First-principles data

With DFT (r2SCAN), we obtain for GeO [No. 19] a specific heat capacity at constant volume c_V (T = 298 K) of 0.465 J/(g K). With DFT (r2SCAN), we obtain for monoclinic fergusonite-type HoNbO4 a specific heat capacity at constant volume c_V (T = 298 K) of 0.352 J/(g K). Calculations on YGeF7 [No. 4] with DFT (r2SCAN) yield a specific heat capacity at constant volume c_V (T = 298 K) of 0.618 J/(g K). With DFT (r2SCAN), we obtain for CdZnS2 [Pmc21] a specific heat capacity at constant volume c_V (T = 298 K) of 0.378 J/(g K). Calculations on BaZr(BO3)2 [R-3c] with DFT (r2SCAN) yield a specific heat capacity at constant volume c_V (T = 298 K) of 0.472 J/(g K). Calculations on BiInSe3 [No. 160] with r²SCAN+rVV10 yield a specific heat capacity at constant volume c_V (T = 298 K) of 0.216 J/(g K). With r²SCAN+rVV10, we obtain for AuAsS [Pca21] a specific heat capacity at constant volume c_V (T = 298 K) of 0.227 J/(g K). Calculations on NaCo(SO4)F·2H2O [P21/m] with r²SCAN+U yield a specific heat capacity at constant volume c_V (T = 298 K) of 0.893 J/(g K). Calculations on PbB2O3F2 [No. 157] with DFT (r2SCAN) yield a specific heat capacity at constant volume c_V (T = 298 K) of 0.386 J/(g K). With DFT (r2SCAN), we obtain for Ca2FeN2 [C2/m] a specific heat capacity at constant volume c_V (T = 298 K) of 0.622 J/(g K). Calculations on half-Heusler ScNiSb [F-43m] with DFT (r2SCAN) yield a specific heat capacity at constant volume c_V (T = 298 K) of 0.309 J/(g K). Calculations on perrierite-type Sr4Ti5Si4O22 [No. 12] with DFT (r2SCAN) yield a specific heat capacity at constant volume c_V (T = 298 K) of 0.587 J/(g K). With DFT (r2SCAN), we obtain for KGdPdO3 [No. 12] a specific heat capacity at constant volume c_V (T = 298 K) of 0.361 J/(g K). With r²SCAN+U, we obtain for Ba3MnNb2O9 [P-3m1] a specific heat capacity at constant volume c_V (T = 298 K) of 0.387 J/(g K). With r²SCAN+rVV10, we obtain for PdSe2O5 [No. 15] a specific heat capacity at constant volume c_V (T = 298 K) of 0.436 J/(g K). Calculations on Li3UO4 [I4/mmm] with r²SCAN+U yield a specific heat capacity at constant volume c_V (T = 298 K) of 0.500 J/(g K). Calculations on Na2RuO3 [No. 15] with DFT (r2SCAN) yield a specific heat capacity at constant volume c_V (T = 298 K) of 0.609 J/(g K). Calculations on KNaPrNbO5 [No. 129] with DFT (r2SCAN) yield a specific heat capacity at constant volume c_V (T = 298 K) of 0.483 J/(g K). Calculations on sulvanite Cu3NbS4 [P-43m] with DFT (r2SCAN) yield a specific heat capacity at constant volume c_V (T = 298 K) of 0.436 J/(g K). With DFT (r2SCAN), we obtain for LaCuHf2N4 [No. 63] a specific heat capacity at constant volume c_V (T = 298 K) of 0.261 J/(g K). Calculations on NaLaSe2 [No. 166] with r²SCAN+rVV10 yield a specific heat capacity at constant volume c_V (T = 298 K) of 0.302 J/(g K). With r²SCAN+rVV10, we obtain for GaTeCl [No. 58] a specific heat capacity at constant volume c_V (T = 298 K) of 0.304 J/(g K). With DFT (r2SCAN), we obtain for Ag2GeO3 [P212121] a specific heat capacity at constant volume c_V (T = 298 K) of 0.359 J/(g K). Calculations on Li2ZnSiO4 [No. 31] with DFT (r2SCAN) yield a specific heat capacity at constant volume c_V (T = 298 K) of 0.785 J/(g K).